Computed values

When WYAs$_3$ (P2$_1$/m) (-1.5% equibiaxial strain in (001)) is calculated with DFT (r2SCAN), the strain energy E$_s$ is 3.056 meV atom⁻¹ and the average in-plane normal stress (+ tensile, − compressive) is -1.032 GPa.

When GeSc$_2$S$_2$Te$_2$ (Imm2) (uniaxially strained by +1.5% along [010]) is calculated with DFT (r2SCAN), the strain energy E$_s$ is 2.245 meV atom⁻¹ and the axial stress under uniaxial loading (tensile positive) is 1.850 GPa.

We ran PET-OMat-S (machine-learned potential) on HfAg$_2$Rb$_2$Te$_4$ (C2/m) (under biaxial strain of +2% in the (001) plane, other dimensions fixed) and found that its strain energy E$_s$ is 5.256 meV atom⁻¹ and its average in-plane normal stress (+ tensile, − compressive) is 1.239 GPa.

When Al$_{10}$TiTa (R-3) (under biaxial strain of -1.5% in the (11-20) plane, other dimensions fixed) is calculated with EAM (force field) (remark: doubtful: it relaxed to a cell whose proportions differ from the given one's by over 8%), the strain energy E$_s$ is 3.425 meV atom⁻¹ and the average in-plane normal stress (+ tensile, − compressive) is -2.230 GPa.